DFT results

PBEsol gives tetragonal Fe2B in I4/mcm a net magnetic moment μ of 1.08 μ_B/atom. In the lab, it shows a saturation moment per atom of 1.28 μB (Al2Cu type, bulk magnetic measurements).